| compound | symmetry | system | method | remark | result |
|---|---|---|---|---|---|
| gas-phase reaction MgCl(OMe) → MgCl + OMe | - | - | a collision-limit estimate on ωB97M-V//PBE0-D3(BJ) | not checked against measurements | log10 of an upper bound on the high-pressure rate constant in s⁻¹ at 200 °C -25.1; log10 of an upper bound on the high-pressure rate constant in s⁻¹ at 300 °C -17.6; log10 of an upper bound on the high-pressure rate constant in s⁻¹ at 400 °C -12.3 |
| pristine (0001) facet of h-La2O3 | - | reaction La* + B(CH3)3(g) → [1 B in La's place]* + La(CH3)3(g) at a top La atom (originally bonded to 6 O), A = 1.20 nm² per surface cell | RPBE//r2SCAN+rVV10 | not checked against measurements | ΔE_rxn of the conversion 4.61 eV |
| monoclinic HfZrO4 | No. 7 | V_O–H_i center, polar orthorhombic phase, Hf and Zr in alternate (001) planes, charge -2, spin 1/2, on the O site with 1 Hf and 2 Zr at a mean 2.11 Å, about C1 symmetry, nucleus: Zr with 1 H at 1.99 Å and 6 O at 2.12 to 2.48 Å, with the most spin | DFT-HSE06 | hardly checked against measurements for such a metal; the orbital term is left out, and may be large; the isotropic part lacks core polarization | axial hyperfine parameter b of ⁹¹Zr (defined by A∥ = a + 2b) -13.5 MHz |
| monoclinic (P21/c) Hf0.5Zr0.5O2 with Ti on 6.25% of the cation sites | - | clamped to the polar phase's (001) plane at -3% biaxial strain, in its own lowest orientation, one quasi-random Hf15Zr15Ti2O64 cell | r2SCAN+rVV10 | - | ρ 8.128 g/cm3; effective polar phonon frequency 367 1/cm |
| ZnCl_ads + H_ads → Zn_ads + HCl_ads on the (111) surface of copper | - | - | rev-vdW-DF2 | - | Zn-Cl bond length in the transition state (breaking bond) 4.42 Å; transition-state Cl–H distance for the bond being formed 1.61 Å; magnitude of the imaginary vibrational wavenumber at the saddle point, slab kept rigid 687 1/cm; net QTAIM charge on the adsorbate in the transition state -0.13 e; ZPE difference between transition state and initial state -0.11 eV |
| MnP-type NiSi(010) / Si-terminated fluorite NiSi2(111) junction | - | bottom-up sequence, lattice matching 4:9 (surface cells), largest strain 1.7%, in-plane rotation of close-packed rows 13° per successive crystal | PBEsol + Landauer transport | the same calculation in r2SCAN missed its lab check on sharp joins of pure metals; an idealized interface | specific resistance 2.97 fΩ m²; average interface reflection coefficient for electrons coming from the NiSi below 62.5 %; R̄ (incident from the upper NiSi2) 64.2 %; Landauer conductance per unit cross-sectional area 0.2130 ×10¹⁵ S/m² |
| Ruddlesden-Popper Sr3Ti2O7 supercell (2 f.u.) in which Pb replaces 4 of the Sr atoms | - | energetically most favorable arrangement found, stress-free cell (P-1) | DFT-PBEsol | not checked against measurements; functionals give different space groups | lowest zone-centre optical mode frequency (24-atom cell, LO–TO splitting neglected) 39 1/cm; frequency of the highest zone-center optical mode (24 atoms per cell, no LO/TO splitting) 805 1/cm |
| clean TiN(100) surface | - | MoO2Cl2 adsorbed on a full inhibitor layer of 1,2,4-triazole (bound by triazole → C2H2N3* + ½ H2; 5.6 per nm²), less one molecule per cell,, slab cell with a surface area of 1.78 nm² | transition-state theory on optB88-vdW//r2SCAN+rVV10 | not checked against measurements; with estimated vibrations | Arrhenius activation energy of molecular desorption at 400 °C 1.56 eV; common logarithm of k_des in s⁻¹ for the molecularly adsorbed species leaving intact at 250 °C 4.0; common logarithm of k_des in s⁻¹ for the molecularly adsorbed species leaving intact at 400 °C 7.4; common logarithm of k_des in s⁻¹ for the molecularly adsorbed species leaving intact at 550 °C 9.5 |